With GGA-PBEsol, we obtain for Ge incorporated on the Al sublattice (Ge<sub>Al</sub>) in Zn-Al compound Zn<sub>3</sub>Al (I4/mmm) (1 out of 8) a substitution energy of 0.32 eV. With r²SCAN+SOC, we obtain for Ge incorporated on the As sublattice (Ge<sub>As</sub>) (9-fold site) in SrRh<sub>6</sub>As<sub>4</sub> (strontium rhodium arsenide) (P-6m2) (1 out of 12) a substitution energy of -0.31 eV. Calculations on Sr substituting for La in CaLa2Pd3 (P4/mmm) (1 in 8) with PET-OMAD-S (machine-learned potential) yield a substitution energy of 0.70 eV. Calculations on W incorporated on the Cu sublattice (W<sub>Cu</sub>) in Cu-Sn compound Cu<sub>3</sub>Sn (P6<sub>3</sub>/mmc) (1 out of 18) with optB88-vdW (remark: doubtful: it includes the strain energy of another functional's geometry) yield a substitution energy of 1.96 eV. With LDA, we obtain for Au incorporated on the Nb sublattice (Au<sub>Nb</sub>) in A15 Nb<sub>3</sub>In (1 out of 24) (remark: doubtful: it includes the strain energy of another functional's geometry) a substitution energy of -0.51 eV. Calculations on Pb incorporated on the In sublattice (Pb<sub>In</sub>) (6-fold site) in MgIn<sub>2</sub>O<sub>4</sub> (magnesium indium oxide) (Imma) (1 out of 8) with GGA-PBEsol yield a substitution energy of 2.42 eV. Calculations on substitutional Mg (Mg<sub>S</sub>) (site 1 of 2) in S (P3<sub>2</sub>) (1 out of 27) with PBEsol+D3(BJ) (remark: doubtful: it includes the strain energy of another functional's geometry) yield a substitution energy of -1.10 eV. With r²SCAN, we obtain for Ga incorporated on the B sublattice (Ga<sub>B</sub>) (7-fold site) in FeB<sub>4</sub> (iron boride) (P6<sub>3</sub>/mmc) (1 out of 32) (remark: doubtful) a substitution energy of 2.49 eV. Calculations on W incorporated on the Nb sublattice (W<sub>Nb</sub>) in NbCoGe (niobium cobalt germanide) (F-43m) (1 out of 8) with SevenNet-l3i5 (machine-learned potential) yield a substitution energy of 1.28 eV. Calculations on Na incorporated on the Ta sublattice (Na<sub>Ta</sub>) (site 2 of 2) in 6R-TaS<sub>2</sub> (R3m) (1 out of 8) with rVV10 yield a substitution energy of 3.12 eV. Calculations on Mg incorporated on the Pd sublattice (Mg<sub>Pd</sub>) (site 2 of 3) in tetragonal PdS (1 out of 16) with r²SCAN+rVV10 yield a substitution energy of -1.49 eV. With r²SCAN+D3(BJ), we obtain for Cl substituting for Te in ScSbTe (I4/mmm) (1 in 10) (remark: doubtful) a substitution energy of -1.07 eV. Calculations on Sb substituting for Te in Hg3STe2 (C2) (1 in 8) with rev-vdW-DF2 (remark: doubtful: it includes the strain energy of another functional's geometry) yield a substitution energy of 0.70 eV. Calculations on Sn incorporated on the P sublattice (Sn<sub>P</sub>) (next to 4 Ga) in Ga<sub>4</sub>Al<sub>2</sub>N<sub>3</sub>P<sub>3</sub> (P2) (1 out of 6) with PET-OMat-S+D3(BJ) (machine-learned potential) yield a substitution energy of 2.62 eV. Calculations on Fe incorporated on the Ni sublattice (Fe<sub>Ni</sub>) (5-fold site) in Sr<sub>2</sub>MnNi<sub>3</sub>Ge<sub>4</sub> (strontium manganese nickel germanide) (C222) (1 out of 9) with WC (remark: doubtful: it includes the strain energy of another functional's geometry) yield a substitution energy of 1.08 eV. With GGA-PBEsol, we obtain for Ag substituting for Pd (4-fold site) in Pd7BiAs2 (Fmmm) (1 in 21) a substitution energy of 1.01 eV. With GGA-PBEsol, we obtain for Zr incorporated on the Ta sublattice (Zr<sub>Ta</sub>) in TaNb<sub>2</sub>Ge<sub>6</sub> (tantalum niobium germanide) (C222) (1 out of 4) a substitution energy of -0.96 eV. Calculations on I incorporated on the Te sublattice (I<sub>Te</sub>) (next to 2 Pb and 4 Sn) in PbSnSTe (P1) (1 out of 8) with HSE (remark: doubtful: the cells may differ in a second way, such as a distortion that only some of them made, so their differences needn't come from the stated change) yield a substitution energy of 0.49 eV. With PET-OMat-S (machine-learned potential), we obtain for Zn incorporated on the Co sublattice (Zn<sub>Co</sub>) in Heusler TaCo<sub>2</sub>Al (1 out of 16) a substitution energy of 1.53 eV. Calculations on Pd substituting for Ir (next to 4 Ir, 6 Ta and 2 W) in Ta3WIr4 (Pmmm) (1 in 16) with GGA-PBEsol yield a substitution energy of 0.48 eV. With r²SCAN+D3(BJ)-ATM, we obtain for Hf incorporated on the Ca sublattice (Hf<sub>Ca</sub>) (11-fold site) in Ca<sub>2</sub>CuGe<sub>2</sub> (calcium copper germanide) (C2/m) (1 out of 12) a substitution energy of 0.58 eV. Calculations on Ga incorporated on the W sublattice (Ga<sub>W</sub>) in HfWSi (hafnium tungsten silicide) (Pnma) (1 out of 8) with vdW-DF-cx (remark: doubtful: it includes the strain energy of another functional's geometry) yield a substitution energy of 1.08 eV. With GGA-PBEsol, we obtain for Cd incorporated on the Cu sublattice (Cd<sub>Cu</sub>) (next to 6 Ag and 6 Cu) in Ag-Cu compound Ag<sub>2</sub>Cu<sub>3</sub> (P4<sub>2</sub>/m) (1 out of 18) a substitution energy of -0.07 eV. Calculations on Na substituting for Al in NiAs-type AlAs (P63/mmc) (1 in 18) with LDA (remark: doubtful: it includes the strain energy of another functional's geometry) yield a substitution energy of 0.92 eV.